First-principles data

formula  case  method  remark  q_Hirshfeld(As) [e]  least positive Hirshfeld charge on one ethylmethylamido ligand [e]  most positive Hirshfeld charge on one ethylmethylamido ligand [e]  Hirshfeld charge on the OH ligand [e]  Hirshfeld spin on As  lowest Hirshfeld spin population on one ethylmethylamido ligand
gaseous As(NEtMe)2(OH)⁻  doublet, anion of: bis(ethylmethylamino)(hydroxy)arsine  ωB97X-D3(BJ)  the ion is at best metastable  0.10  -0.42  -0.32  -0.35  0.63  0.10